Calculated properties

According to r²SCAN, RuIrF6 [R-3] has a rms displacement along one axis at 298 K (Ru) of 0.072 Å, a rms displacement along one axis at 298 K (Ir) of 0.072 Å and a rms displacement along one axis at 298 K (F) of 0.103 Å.